Computed values

## SrZn3Ga2 in C2/m
r2SCAN meta-GGA results
reflectance (450 nm): 62 %
reflectance (550 nm): 60 %
reflectance (633 nm): 59 %
reflectance (650 nm): 59 %

## Ni2IrInB in P4/mmm
r2SCAN meta-GGA results
reflectance (450 nm): 40 %
reflectance (550 nm): 51 %
reflectance (633 nm): 55 %
reflectance (650 nm): 55 %

## Pd₂InGe in P2₁/m
r2SCAN meta-GGA results
reflectance (450 nm): 56 %
reflectance (550 nm): 57 %
reflectance (633 nm): 58 %
reflectance (650 nm): 59 %

## RuPd₈ in I4/mmm
r2SCAN meta-GGA results
reflectance (450 nm): 69 %
reflectance (550 nm): 71 %
reflectance (633 nm): 73 %
reflectance (650 nm): 74 %

## Pd₂PtP in Pnma
r2SCAN meta-GGA results
reflectance (450 nm): 43 %
reflectance (550 nm): 50 %
reflectance (633 nm): 57 %
reflectance (650 nm): 58 %

## Sc3Ru2Ag in P4/mmm
r2SCAN meta-GGA results
reflectance (450 nm): 43 %
reflectance (550 nm): 41 %
reflectance (633 nm): 51 %
reflectance (650 nm): 53 %

## Sc4PdInGa2 in R-3m
r2SCAN meta-GGA results
reflectance (450 nm): 46 %
reflectance (550 nm): 47 %
reflectance (633 nm): 47 %
reflectance (650 nm): 48 %

## Mg2Ag5In in Pbam
r2SCAN meta-GGA results
reflectance (450 nm): 75 %
reflectance (550 nm): 75 %
reflectance (633 nm): 75 %
reflectance (650 nm): 75 %

## La₃Au₂In₉ in Immm
r2SCAN meta-GGA results
reflectance (450 nm): 59 %
reflectance (550 nm): 60 %
reflectance (633 nm): 61 %
reflectance (650 nm): 61 %

## Sc₈CTe₃Se₃ in R3̄m
r2SCAN meta-GGA results
reflectance (450 nm): 23 %
reflectance (550 nm): 26 %
reflectance (633 nm): 38 %
reflectance (650 nm): 41 %

## HfZrCu4Al2 in P-6m2
r2SCAN meta-GGA results
reflectance (450 nm): 51 %
reflectance (550 nm): 51 %
reflectance (633 nm): 49 %
reflectance (650 nm): 48 %

## Au₈GaSi₂ in C2/m
r2SCAN meta-GGA results
reflectance (450 nm): 63 %
reflectance (550 nm): 73 %
reflectance (633 nm): 76 %
reflectance (650 nm): 77 %

## Y₄Rh₂Ga in R3̄m
r2SCAN meta-GGA results
reflectance (450 nm): 38 %
reflectance (550 nm): 44 %
reflectance (633 nm): 46 %
reflectance (650 nm): 49 %

## BaPt₂Au₄ in I4/mmm
r2SCAN meta-GGA results
reflectance (450 nm): 49 %
reflectance (550 nm): 49 %
reflectance (633 nm): 53 %
reflectance (650 nm): 54 %

## La₈MgAg₂ in C2/m
r2SCAN meta-GGA results
reflectance (450 nm): 62 %
reflectance (550 nm): 69 %
reflectance (633 nm): 70 %
reflectance (650 nm): 69 %

## LaMg₄Ni in Pmma
r2SCAN meta-GGA results
reflectance (450 nm): 61 %
reflectance (550 nm): 61 %
reflectance (633 nm): 65 %
reflectance (650 nm): 66 %